Computed values

Task: estimate the optB86b-vdW result for Al<sub>4</sub>As<sub>3</sub>InSb<sub>2</sub> in I-4m2.
Answer: hole effective mass (harmonic mean over directions) 0.148 m_0

Task: estimate the r²SCAN+D3(BJ) result for Hf<sub>2</sub>S<sub>7</sub>SeSn<sub>2</sub> in P3m1.
Answer: hole effective mass (harmonic mean over directions) 0.552 m_0

Q: What does PBEsol+U+D3(BJ) give for elpasolite Cl<sub>6</sub>Cs<sub>2</sub>NaTb (remark: doubtful)?
A: The hole effective mass (harmonic mean over directions) is 1.662 m_0.

Q: What does rev-vdW-DF2 give for indium gallium telluride (InGa<sub>2</sub>Te<sub>3</sub>) in C2/m?
A: The hole effective mass (harmonic mean over directions) is 0.257 m_0.

Q: What does rVV10 give for FITeZr in R3m?
A: The hole effective mass (harmonic mean over directions) is 0.845 m_0, the shear modulus (VRH average) is 16.23 GPa, the Hill-averaged Young's modulus is 42.55 GPa, the single-crystal elastic constant C11 is 95.83 GPa and the single-crystal elastic constant C12 is 49.65 GPa.

Task: estimate the DFT-LDA result for C<sub>14</sub>H<sub>12</sub>N<sub>2</sub>O<sub>4</sub> in P-1 (remark: doubtful).
Answer: hole effective mass (harmonic mean over directions) 4.750 m_0

Task: estimate the DFT-LDA result for GeO in Cmce.
Answer: hole effective mass (harmonic mean over directions) 1.151 m_0

Task: estimate the rVV10 result for B<sub>4</sub>N<sub>5</sub>Sb in I-4.
Answer: hole effective mass (harmonic mean over directions) 1.313 m_0

Q: What does rVV10 give for CTe<sub>2</sub> in P4<sub>2</sub>/mnm?
A: The hole effective mass (harmonic mean over directions) is 0.400 m_0.

Task: estimate the vdW-DF result for lithium calcium magnesium chloride (Li<sub>2</sub>CaMgCl<sub>6</sub>) in R3.
Answer: hole effective mass (harmonic mean over directions) 1.425 m_0

Q: What does TM give for IrN2 in P21/c (-1.5% biaxial strain in the (100) plane)?
A: The hole effective mass (harmonic mean over directions) is 0.414 m_0.

Q: What does r2SCAN meta-GGA give for lithium tantalum oxide (LiTaO<sub>3</sub>) in Fd-3m?
A: The hole effective mass (harmonic mean over directions) is 1.308 m_0.

Task: estimate the r2SCAN meta-GGA result for Ge<sub>2</sub>N<sub>8</sub>PbSi<sub>3</sub> in Pm (remark: doubtful).
Answer: hole effective mass (harmonic mean over directions) 1.914 m_0

Task: estimate the r2SCAN meta-GGA result for sodium lithium mercury telluride (NaLiHgTe<sub>2</sub>) in I-4m2 (remark: doubtful).
Answer: hole effective mass (harmonic mean over directions) 0.553 m_0

Q: What does DFT-LDA give for B<sub>5</sub>H<sub>9</sub> in I4mm (remark: doubtful)?
A: The hole effective mass (harmonic mean over directions) is 2.124 m_0.

Q: What does TASK give for C<sub>14</sub>H<sub>14</sub>Cl<sub>2</sub>HgN<sub>2</sub>O in P-1 (remark: doubtful)?
A: The hole effective mass (harmonic mean over directions) is 3.555 m_0.

Task: estimate the BLYP result for zinc blende MgTe (at p = 4.5 GPa).
Answer: hole effective mass (harmonic mean over directions) 0.439 m_0

Q: What does r2SCAN meta-GGA give for BMg<sub>3</sub>N<sub>3</sub> in P4/mmm (remark: doubtful)?
A: The hole effective mass (harmonic mean over directions) is 1.037 m_0.

Q: What does r2SCAN meta-GGA give for As<sub>2</sub>B<sub>4</sub>NP in P-4m2?
A: The hole effective mass (harmonic mean over directions) is 0.272 m_0 and the median energy of optical transitions is 6.678 eV.

Task: estimate the WC result for BiBrClO<sub>4</sub>SbSr<sub>2</sub> in Pm (at p = 4 GPa).
Answer: hole effective mass (harmonic mean over directions) 1.280 m_0

Q: What does r2SCAN meta-GGA give for Hf2CN4 in P-3m1 (+3% biaxial strain in the (0001) plane, other dimensions held)?
A: The hole effective mass (harmonic mean over directions) is 1.065 m_0, the ΔE vs. the undeformed cell is 25.57 meV atom⁻¹ and the mean in-plane stress σ<sub>∥</sub> (positive = tensile) is 10.34 GPa.

Task: estimate the LAK result for potassium cadmium hydride (K<sub>2</sub>CdH<sub>4</sub>) in I4/mmm (remark: doubtful).
Answer: hole effective mass (harmonic mean over directions) 0.431 m_0

Q: What does r2SCAN meta-GGA give for FrRbMnF5 in Pmmm (remark: doubtful)?
A: The hole effective mass (harmonic mean over directions) is 2.651 m_0.

Q: What does HSE06 hybrid DFT give for AgBC<sub>4</sub>P<sub>4</sub> in P-43m (remark: doubtful)?
A: The hole effective mass (harmonic mean over directions) is 2.304 m_0.